Calculated properties

Formula & System & Functional & Result \\
\hline
transition state in the aqueous cleavage of the Hf-O bond of HfF3-OSi(OH)3 (a cluster model of a silicate of Hf) by water & 3 further explicit waters, in pure water, hydrolysis; at this point: Hf-O breaks & B3LYP-D4/C-PCM & Hf-O distance (bond to the leaving group) 2.813 Å; magnitude of the imaginary frequency 102 cm-1 \\
gas-phase reaction Hf(CH3O)4 + PH3 → Hf(CH3O)3(PH2) + CH3OH & - & ωB97X-D3(BJ) & Hf-O distance (reacting bond in the first reactant) 1.93 Å; Hf-O Mayer bond order (reacting bond in the first reactant) 0.98; Hirshfeld charge on the Hf in the first reactant 0.88 e; H-P distance (reacting bond in the second reactant) 1.42 Å; H-P Mayer bond order (reacting bond in the second reactant) 0.98 \\
the first intermediate in the aqueous cleavage of the Hf-O bond of Hf(OSiH3)2(OH)-OSiH3 (a cluster model of a silicate of Hf) by F⁻ & 3 further explicit waters, etchant at 1 mol/L, a path on which the metal first binds the new group; at this point: with the bond whole and a new group other than water on the metal & B3LYP-D4/C-PCM & Hf-O distance (bond to the leaving group) 2.046 Å; Hf-F distance (new bond) 2.036 Å; angle between the new bond and the bond to the leaving group 172 degrees \\
second transition state of water-phase Hf-O scission in the Hf silicate model Hf(OSiH3)2(OH)-OSiH3 by HF & 3 further explicit waters, etchant at 1 mol/L, a path on which the metal first binds the new group; at this point: 3 H transfers & B3LYP-D4/C-PCM & Hf-O distance (bond to the leaving group) 2.130 Å; magnitude of the imaginary frequency 431 cm-1 \\